| compound | system | method | remark | result |
|---|---|---|---|---|
| added Al atom in a-MgSiO3 | charge state 0, ground-state site in each structural model, averaged over models | r2SCAN+rVV10 on r2SCAN geometries | not checked against measurements; a learned potential made the glass; charge or spin leaves the guest in some cells; the glass settled further in some cells | heat of solution relative to bulk Al 0.67 eV; solution energy relative to an isolated Al atom -3.07 eV |
| diamond(111), with one H on each top C atom | recoil ejection of CH from the surface, kick along the outward normal to the group CH as a whole, which has 3 C-C bonds to the surface and whose C lies 1.10 Å below the highest atom, 0.88 nm² cell at 0 K | PBEsol on r2SCAN geometries | the same calculation in r2SCAN missed its lab check on differences between elements' cohesive energies | energy required to fully detach neutral CH without re-optimisation of either fragment 12.44 eV |
| initially clean Ge(100)-p(2×2) with buckled dimers after adsorption of 1.6 HBr molecules per nm² | surface area of 1.28 nm² per cell | r2SCAN+rVV10 | - | mean net atomic charge (Bader) before modification, surface Ge that gains 1 added Br neighbours 0.07 e; ⟨q_Bader⟩ after modification, surface Ge coordinated by 1 added Br 0.38 e; dbb(Ge–Ge), mean over intact back bonds, before modification, surface Ge bonded to 1 added Br 2.500 Å; mean d(Ge–Ge) of intact back bonds, post-modification, surface Ge with 1 added Br 2.479 Å |
| reaction NH3* + I* → NH2* + HI* on the Mo(321) surface | - | harmonic transition-state theory on rev-vdW-DF2 | this method missed its lab check on barriers | log10(kf/s⁻¹) at 200 °C, per site at unit coverages -1.9; log10(kf/s⁻¹) at 300 °C, per site at unit coverages 0.5; log10(kf/s⁻¹) at 400 °C, per site at unit coverages 2.3; log10 of the reverse rate constant in s⁻¹ at 300 °C, per site at unit coverages 10.2 |